Computed values

LuCuSn (P63mc) | PBEsol | calculated bandgap: 0.00 eV
trigonal ordered ZnS$_{0.5}$Te$_{0.5}$ (P3m1, #156), [1-100] axis strained uniaxially by -2.25% | HSE06@PBE | calculated bandgap: 0.94 eV [experiment: unstrained ZnS0.5Te0.5 (alloy): band gap 2.36 eV]
NbMoCo6 (P-6m2) | LDA | calculated bandgap: 0.00 eV
bismuth chloride, atomically thin sheet | PBEsol | calculated bandgap: 3.34 eV
orthorhombic CsSnClI$_{2}$ (Pmmm, #47) | PBEsol0 | calculated bandgap: 3.02 eV
Sr4As2O (I4/mmm) | LDA | calculated bandgap: 1.06 eV
cubic barium hydride fluoride (F-43m, #216) | PBE0 | calculated bandgap: 5.84 eV
rhombohedral InGaO$_{3}$ (R-3, #148), [1-100] axis strained uniaxially by -2.4% | revPBE | calculated bandgap: 1.61 eV [experiment: unstrained InGaO3 (β-Ga2O3 type, C2/m): band gap 3.3 eV (approximate)]
ordered WS$_{1.5}$Se$_{0.5}$, atomically thin sheet, biaxial strain ε$_{∥}$ = +2% | GFN1-xTB (tight binding) | calculated bandgap: 1.72 eV
monoclinic ordered MoS$_{1.75}$Se$_{0.25}$ (Cm, #8) | r2SCAN+rVV10 | calculated bandgap: 0.93 eV
MoSSe, atomically thin sheet, biaxial strain ε$_{∥}$ = +1% | PBE | calculated bandgap: 1.55 eV
orthorhombic ordered Zr$_{0.5}$Ti$_{0.5}$Si$_{2}$ (F222, #22), strained +2.25% in shear between [010] and [100] | vdW-DF2 | calculated bandgap: 0.00 eV
trigonal CaMg$_{2}$Bi$_{2}$ (P-3m1, #164), [0001] axis strained uniaxially by +3% | HSE06@PBE | calculated bandgap: 1.10 eV
hexagonal LaTiAl$_{4}$ (P6/mmm, #191), [11-20] axis strained uniaxially by +3% | rev-vdW-DF2 | calculated bandgap: 0.00 eV
GeBi2Sb2Te7 (P3m1) | HSE06@PBE (remark: doubtful: the step to a band edge, which was taken from another method's bands, may not hold here) | calculated bandgap: 0.46 eV
CuSn4 (Ccce) | TPSS | calculated bandgap: 0.00 eV
Sr4Al2PN (Amm2), on the lattice of Sr4In2PN | LDA | calculated bandgap: 0.00 eV
tetragonal Ba$_{2}$TiFeO$_{6}$ (P4/mmm, #123), cell parameters taken from Sr$_{2}$TiFeO$_{6}$ | HSE06 | calculated bandgap: 0.00 eV
rhombohedral BaTiO3 (R3m) | HSE06 | calculated bandgap: 3.79 eV [experiment: BaTiO3 (P4mm): band gap 3.3 eV (n-type)]
InScO3 (C2/m), at 5 GPa | HSEsol | calculated bandgap: 4.66 eV
cubic ordered Ca$_{0.5}$Sr$_{0.5}$Ti$_{0.5}$Zr$_{0.5}$O$_{3}$ (F-43m, #216) | PBEsol | calculated bandgap: 2.43 eV
monoclinic Ag$_{2}$Cu$_{3}$Al$_{3}$ (C2/m, #12) | r2SCAN | calculated bandgap: 0.00 eV
hexagonal YTaTe$_{4}$ (P-6m2, #187), at p = 1.5 GPa | PBE | calculated bandgap: 0.00 eV
B3Al2Sb5 (C2) | r2SCAN | calculated bandgap: 0.89 eV